{"compound": "Rh(hfac)(CO)2 adsorbed on Rh(111) precovered with 15.9 Zn per nm²", "system": "1.57 nm² cell, hfac: hexafluoroacetylacetonate", "method": "r2SCAN+rVV10//rev-vdW-DF2", "remark": "the same calculation in rev-vdW-DF2 missed its lab check on clean surfaces; the slab's lower magnetic state isn't used", "binding energy to the surface (negative if bound) [eV]": -1.57, "change in adsorption energy relative to the clean surface (positive = weaker binding) [eV]": 2.69}
{"compound": "SiH(NMe2)3 adsorbed on amorphous HfO2 with 6.7 F per nm²", "system": "coverage 0.84 per nm², intact", "method": "r2SCAN+rVV10", "remark": "not checked against measurements; one small patch, and a learned potential made the glass; the surface is metastable, as it has a lower form", "ΔE_ads (negative means binding) [eV]": -2.09}
{"compound": "CH3 adsorbed on Mo(321) precovered with 6.3 Br per nm²", "system": "1.11 nm² cell", "method": "rev-vdW-DF2", "remark": "this method missed its lab check on clean surfaces", "binding energy to the surface (negative if bound) [eV]": -2.17, "change in adsorption energy relative to the clean surface (positive = weaker binding) [eV]": 0.64}